First-principles data

Task: estimate the DFT (LDA) result for ZrNbSb (space group I4/mmm) (remark: doubtful: it includes the strain energy of another functional's geometry).
Answer: heat of formation -0.57 eV per atom

Task: estimate the OFR2 result for AuInSb (space group P3m1) (remark: doubtful: it relaxed to a cell whose proportions differ from the given one's by over 8%).
Answer: heat of formation -0.10 eV per atom

Task: estimate the SG4 result for HfRuRhIn (space group F-43m).
Answer: heat of formation -0.66 eV per atom

Q: What does RPA@r2SCAN give for VCr3 (space group Immm)?
A: The heat of formation is -0.04 eV per atom.

Q: What does MACE-MPA-0 (machine-learned potential) give for Au5SiP (space group P4/mmm)?
A: The heat of formation is 0.21 eV per atom.

Task: estimate the DFT (r2SCAN) result for AuAlS2 (space group I4/mcm).
Answer: heat of formation -0.66 eV per atom

Task: estimate the hybrid DFT (HSE06) result for SnGeS4 (space group P2_1).
Answer: heat of formation -0.30 eV per atom

Q: What does r2SCAN+D3(BJ) give for CdInSbTe (space group R3m) (remark: doubtful: it includes the strain energy of another functional's geometry)?
A: The heat of formation is -0.35 eV per atom.

Q: What does DFT (r2SCAN) give for TiAl2Si (space group Cmcm)?
A: The heat of formation is -0.30 eV per atom.

Q: What does SevenNet-0 (machine-learned potential) give for Ca2Pd (space group I4/mmm)?
A: The heat of formation is -0.49 eV per atom.

Q: What does DFT (PBEsol) give for Hf4AsGeN2 (space group P-6m2)?
A: The heat of formation is -1.30 eV per atom.

Task: estimate the DFT (PBEsol) result for Cd3ZnO4 (space group Cmmm).
Answer: heat of formation -1.11 eV per atom

Task: estimate the hybrid DFT (HSE06) result for Mg2Sc2Cu3Zn (space group P-4m2).
Answer: heat of formation -0.23 eV per atom

Q: What does DFT (r2SCAN) give for Mg4RhCu (space group I422)?
A: The heat of formation is -0.28 eV per atom.

Q: What does DFT (LDA) give for Tl2SnTe (space group I-42d) (remark: doubtful: it includes the strain energy of another functional's geometry)?
A: The heat of formation is 0.09 eV per atom.

Task: estimate the hybrid DFT (HSE06) result for PbSn3Te3Se (space group Amm2).
Answer: heat of formation -0.34 eV per atom